Calculated properties

| Crystal | System | Theory | Remark | Static dielectric constant perpendicular to c at fixed strain | Static relative permittivity ε_r along c at constant strain |
|---|---|---|---|---|---|
| Li-Hf co-doped wurtzite GaN with 4.17% Li and 8.33% Hf on the cation sites | zero external stress, random alloy modelled by one Ga42Hf4Li2N48 SQS | HSE06 | not checked against measurements | 9.70 | 11.16 |
| wurtzite AlN with Ca on 8.33% of the cation sites and Ta on 4.17% of the cation sites | stress-free, one quasi-random Al42Ca4Ta2N48 cell | HSE06 | - | 8.45 | 10.18 |
| Ca-Sn co-doped wurtzite GaN with 12.5% Ca and 12.5% Sn on the cation sites | zero external stress, random alloy modelled by one Ga36Ca6Sn6N48 SQS | LDA | not checked against measurements | 11.11 | 12.40 |
| Ga-La co-doped wurtzite AlN with 8.33% Ga and 8.33% La on the cation sites | zero external stress, random alloy modelled by one Al40Ga4La4N48 SQS | HSE06 | - | 9.54 | 11.08 |